Within GGA-PBEsol, Ta substituting for Sc at the Σ5 (310)[001] symmetric tilt grain boundary in L12 Al3Sc (0.95 solute atoms per nm²) (remark: not checked against measurements) is found to have a segregation energy from the same sort of site in bulk Al3Sc (negative if bound) (most stable site) of -0.46 eV.